Simulation summary

HSE06 on r2SCAN geometries run on amorphous InGaZnO4, Ga atom (bonded to 4 O; 2.71 Å from the defect) at an O vacancy (charge +2; the missing O was bonded to 1 In and 2 Ga; nearest metals In at 2.1 Å, Ga at 2.6 Å, Ga at 2.7 Å, Ga at 2.8 Å and Zn at 3.0 Å) (remark: such values missed their lab check; a learned potential made the glass; includes a lasting rearrangement of the glass) finished: C_Q(⁷¹Ga) = 26.6 MHz